Computed values

| compound | symmetry | functional | remark | hole eff. mass (directional harmonic avg.) [m_e] |
|---|---|---|---|---|
| YInO3 | Cm, no. 8 | LDA | doubtful | 3.943 |
| Hf2TiS3Se3 | R3, no. 146 | r2SCAN+rVV10 | - | 0.265 |
| AsSb3STe5 | R3m, no. 160 | LDA | doubtful: the gap is so narrow that the bands may be inverted | 0.064 |
| TlHSe | Pm, no. 6 | AK13 | - | 0.404 |